{"compound": "pyrochlore Lu₂O₇Zr₂", "space_group": "Fd3̄m, cubic", "method": "TASK", "calculated minimum vertical band gap [eV]": 3.772}
{"compound": "Al₂As₂Ga₃InSb₄", "space_group": "P1, triclinic", "system": "P1 ordering, 43% unlike pairs", "method": "GGA-PBEsol", "E_f [eV/atom]": -0.2}
{"compound": "CuGa3As2Se2", "space_group": "P-4m2", "method": "r²SCAN", "effective mass of electrons [m₀]": 0.05}
{"compound": "Co₃MnPd", "space_group": "Imm2, orthorhombic", "method": "r²SCAN", "DOS near E_F (about ±0.2 eV) [states/eV per atom]": 0.776, "near-E_F spin polarization [%]": -59.10, "largest on-site spin moment [μ_B]": 3.248}